crystal	case	method	remark	height of the zone-center valley above the bottom of the conduction band in the pure host [eV]	conduction valley shift (EΓ − Ec)_doped − (EΓ − Ec)_undoped [eV]	energy of the conduction-band valley at fractional position 0.94 along the Γ→M line relative to the conduction-band minimum, undoped host [eV]	doping-induced change in the energy of the conduction valley at 0.94 of the way along Γ→M relative to the CBM [eV]
GaAlAs2 in the P-4m2 structure with 6.25% substitution of Al by C (6.8×10²⁰ cm⁻³)	periodically doped ordered alloy, neutral impurities, r2SCAN cell parameters from before doping, excluding SOC	LAK on r2SCAN geometries	not checked against measurements	0.143	0.150	0.248	0.050